First-principles data

Calculations on Al substituting for Co in fluorite-type CoSi2 (Fm-3m) (1 in 8) with WC (remark: doubtful: it includes the strain energy of another functional's geometry) yield a substitution energy of 2.61 eV.
Calculations on Pb at the Zr position (Pb_Zr) (site 1 of 2) in ordered Zr0.75Ti0.25N (P4/mmm) ((001)-oriented, in-plane biaxial strain of +0.75%, 1 of 12 sites doped) with DFT (PBEsol) (remark: doubtful: it includes the strain energy of another functional's geometry) yield a substitution energy of 7.02 eV.
With DFT (PBE), we obtain for C at the N position (C_N) in Th3P4-type Hf3N4 (site fraction 1/16) a substitution energy of 3.18 eV.
Calculations on C at the As position (C_As) (next to 2 Al, 2 Ga and 2 Sc) in Al2As4GaSc (I4/mmm) (site fraction 1/16) with DFT-LDA (remark: doubtful: it includes the strain energy of another functional's geometry) yield a substitution energy of 1.79 eV.
Calculations on Cd substituting for Ag in MgAg (P4/mmm) (under +1.5% of biaxial strain in the (001) plane, 1 in 16) with optB88-vdW (remark: doubtful: it includes the strain energy of another functional's geometry) yield a substitution energy of 0.43 eV.
With r2SCAN meta-GGA, we obtain for Nb at the vanadium position (Nb_V) in B6Ta2V (R-3m) (site fraction 1/4) a substitution energy of -0.08 eV.
Calculations on P at the Se position (P_Se) (site 1 of 4) in PtS2Se2Sn (P3m1) (site fraction 1/12) with PET-OMat-S+D3(BJ) (machine-learned potential) yield a substitution energy of 0.63 eV.
With MACE-MPA-0 (machine-learned potential), we obtain for B at the C position (B_C) in C2N4Si (Pn-3m) (site fraction 1/8) a substitution energy of -0.33 eV.
Calculations on Sn at the Al position (Sn_Al) in Al2Ni (P-3m1) (site fraction 1/18) with DFT (PBE) (remark: doubtful: it includes the strain energy of another functional's geometry) yield a substitution energy of 1.00 eV.
With r2SCAN meta-GGA, we obtain for Sn at the Al position (Sn_Al) in AlO4Ta (I41md) (site fraction 1/6) (remark: doubtful: it includes the strain energy of another functional's geometry) a substitution energy of 5.64 eV.
With MACE-MPA-0 (machine-learned potential), we obtain for Zr at the Ta position (Zr_Ta) in A15 SnTa3 (site fraction 1/24) a substitution energy of -0.26 eV.
Calculations on Ge at the Al position (Ge_Al) in ordered Ga0.75Al0.25N (P3m1) (site fraction 1/4) with PET-OMat-S (machine-learned potential) yield a substitution energy of 3.21 eV.
Calculations on H substituting for O (site 3 of 3) in Mg4ZnO5 (R-3m) (1 in 20) with DFT (PBEsol) yield a substitution energy of 6.23 eV.
Calculations on Sb at the Pb position (Sb_Pb) in rock-salt PbSe (site fraction 1/16) with DFT (PBE) (remark: doubtful) yield a substitution energy of 1.25 eV.
Calculations on Ru at the Ti position (Ru_Ti) in Hf3N6Ti2Zr (P-1) (site fraction 1/4) with DFT-LDA (remark: doubtful: it includes the strain energy of another functional's geometry) yield a substitution energy of 5.01 eV.
With PBE+D3(BJ), we obtain for Sb substituting for Te in a sheet of GaTe (1 in 18) (remark: doubtful: it includes the strain energy of another functional's geometry) a substitution energy of 1.42 eV.
With DFT (PBEsol), we obtain for F substituting for O (next to 1 W) in WO3 (P-421m) (1 in 24) a substitution energy of -0.87 eV.
With DFT (PBEsol), we obtain for Sn at the In position (Sn_In) (site 1 of 4) in ordered InP0.75As0.25 (P1) (site fraction 1/16) (remark: doubtful) a substitution energy of 0.89 eV.
Calculations on Pb at the Al position (Pb_Al) in ordered In0.5Al0.5N (R3m) (site fraction 1/7) with r2SCAN+D3(BJ) (remark: doubtful: it includes the strain energy of another functional's geometry) yield a substitution energy of 4.53 eV.
With DFT (PBE), we obtain for C at the N position (C_N) in As2Ga4NP (I-4) (site fraction 1/4) (remark: doubtful: it includes the strain energy of another functional's geometry) a substitution energy of 1.90 eV.
Calculations on Cl at the S position (Cl_S) in ordered CdSe0.75S0.25 (P-43m) (site fraction 1/4) with DFT-LDA (remark: doubtful: it includes the strain energy of another functional's geometry) yield a substitution energy of 0.46 eV.
Calculations on Mg at the Li position (Mg_Li) (next to 1 Bi, 10 Li and 3 Sb) in BiLi6Sb (R-3m) (-0.5% equibiaxial strain in (0001) ∥ cubic {111}, replacing 1 in every 24) with SevenNet-0 (machine-learned potential) yield a substitution energy of 0.60 eV.
With DFT-LDA, we obtain for Cl at the Se position (Cl_Se) (next to 4 Hg) in Hg3S4Se2Zn3 (P3m1) (site fraction 1/6) (remark: doubtful: it includes the strain energy of another functional's geometry) a substitution energy of -0.14 eV.
With DFT (PBE), we obtain for Se at the Te position (Se_Te) (next to 4 Zn) in MgTe3Zn2 (P3m1) (site fraction 1/12) (remark: doubtful: it includes the strain energy of another functional's geometry) a substitution energy of -0.28 eV.